DFT results

GaN, F-Mn pair (F_N–Mn_Ga), charge -1, spin 5/2, about C1 symmetry, nucleus: Ga with 4 N at 1.91 to 1.97 Å, 3.15 Å from the atom with the most spin by PBEsol on HSE06 geometries (remark: the isotropic part lacks core polarization) -> isotropic hf interaction constant a of ⁶⁹Ga 12.2 MHz, anisotropic part (A∥ − a_iso)/2 of the ⁶⁹Ga hyperfine interaction 0.70 MHz